At the transition-state theory on ωB97M-V//r2SCAN+rVV10 level, the reaction [C6H6N]* + Hf(OiPr)4 → OiPr* + [C6H6N]Hf(OiPr)3 (Hf(OiPr)4 = tetraisopropoxohafnium) at a full inhibitor layer of aniline (bound by aniline + OH* → C6H6N* + H2O; 4.2 per nm²), less one molecule per cell, on amorphous HfO2 surface with an OH density of 6.7 nm⁻² (10 Pa gas pressure, 1.19 nm² cell) (remark: not checked against measurements; crowded by its periodic images; from a constrained structure, not a true saddle; in the adsorbed product the ligand only bridges to the surface; one patch of a glass that a learned potential made; the separated products may be too high; with estimated vibrations) shows a log10 of the net rate per site in s⁻¹, ignoring competing reactions (150 °C) of -0.3, a log10 of the net rate per site in s⁻¹, ignoring competing reactions (250 °C) of -0.1 and a log10 of the net rate per site in s⁻¹, ignoring competing reactions (350 °C) of -0.9.
At the transition-state theory on r2SCAN+rVV10 level, the reaction Ru(EtCp)2 → C14H17Ru* + H* (by C-H scission, on the surface's metal atoms; Ru(EtCp)2 = bis(ethylcyclopentadienyl)ruthenium) at a full inhibitor layer of aniline (bound by aniline → C6H6N* + ½ H2; 4.0 per nm²) on Ru(0001)-(2×2)-O (0.25 ML, hcp sites) (10 Pa gas pressure, 1.76 nm² cell) (remark: not checked against measurements; with estimated vibrations) shows a Arrhenius activation energy of the reaction from the adsorbed state (250 °C) of 1.85 eV, a log10 of the prefactor of the reaction from the adsorbed state in s⁻¹ (250 °C) of 14.1, a log10 of the rate constant of the reaction from the adsorbed state in s⁻¹ (250 °C) of -3.8, a log10 of the reverse rate constant in s⁻¹ (250 °C) of 7.7 and a log10 of the reaction probability per collision (250 °C) of -16.3.